Simulation summary

Compound, Symmetry, System, Theory, Remark, Surface energy γ [J/m²]
Be2Hf, P6/mmm, "(11-20) surface, 3.8 Å film", PET-OMAD-S (machine-learned potential), -, 2.41
CoNi3, R-3m, "(11-20) surface, 3.7 Å film", GGA-PBEsol, -, 2.76
MnNi2, I4_1/amd, "(001) surface, 5.4 Å film", HSE, doubtful: it includes the strain energy of another functional's geometry, 1.42
PtNi3Cu2Al4, P3m1, "(11-20) surface, 6.0 Å film", r²SCAN, -, 1.65
VW8Mo4, R-3m, "(0001) surface, 11.7 Å film", GGA-PBEsol, -, 3.60
Sr6Rh2Ag, P-31m, "(11-20) surface, 7.4 Å film", HSE, doubtful: it includes the strain energy of another functional's geometry, 0.48
PdAuAgIn, I-4m2, "(100) surface, 10.4 Å film", SevenNet-l3i5 (machine-learned potential), -, 0.84
NbW, Cmmm, "(010) surface, 11.3 Å film", rMS-RPBEl, -, 2.79
Mg2Pd4In3, P-3m1, "(11-20) surface, 6.8 Å film", r²SCAN, -, 0.93
CdS, R3m, "(11-20) surface, 8.2 Å film", HSE, -, 0.37
Ti2Ru3Ga, P4/mmm, "(110) surface, 8.6 Å film", HSE, doubtful: it includes the strain energy of another functional's geometry, 2.69
Cu2Sn3, R-3c, "(0001) surface, 7.9 Å film", DFT-LDA, -, 1.14
Na3ScF6, P2_1/c, "(001) surface, 4.1 Å film", HISS, doubtful: it includes the strain energy of another functional's geometry, 0.45
Yb3Co, Pnma, "(100) surface, 10.7 Å film", HSE, doubtful: it includes the strain energy of another functional's geometry, 0.74
RbCl2F, P4/mmm, "(110) surface, 14.0 Å film", HSE, -, 0.09
AuSn, Pnma, "(100) surface, 8.7 Å film", r²SCAN, -, 0.65